First-principles data

HfCrFeAl (F-43m) by PBEsol => unit-cell edge length a 6.081 Å, mass per unit volume 9.253 g cm⁻³, mean nearest-neighbour distance 2.633 Å, separation of the closest pair of atoms 2.633 Å
rhombohedral NiB4 (R-3m, no. 166) by PBEsol => near-Fermi-level density of states (DOS, window half-width ≈ 0.4 eV) 0.182 states/eV per atom
orthorhombic tristrontium diarsenide (Immm, no. 71) by r2SCAN+SOC => hole effective mass (harmonic mean over directions) 0.770 m_e
tetragonal HgBeS2 (I-42d, no. 122) by PBEsol+D3(BJ) => hole effective mass (harmonic mean over directions) 0.468 m_e